First-principles data

HSE06 on r2SCAN+rVV10 geometries gives tetragonal (P42/nmc) HfO2 (clamped to the polar phase's (001) plane at 0% biaxial strain, in its own lowest orientation) (remark: not checked against measurements) a highest filled level relative to the polar Pca21 film's (aligned at the anions) of -0.15 eV and a lowest empty level relative to the polar Pca21 film's (aligned at the anions) of 0.08 eV.
HSE06 on r2SCAN+rVV10 geometries predicts that the tetragonal (P42/nmc) phase of ZrO2 doped with Sr on 3.12% of cation sites, with 1.56% of the O sites vacant for charge compensation (coherent with the (111) plane of the polar phase at 0% biaxial strain, in its own most stable orientation, one SQS supercell (Zr31SrO63)) (remark: not checked against measurements) has a highest filled level relative to the polar Pca21 film's (aligned at the anions) of -0.03 eV and a lowest empty level relative to the polar Pca21 film's (aligned at the anions) of 0.45 eV.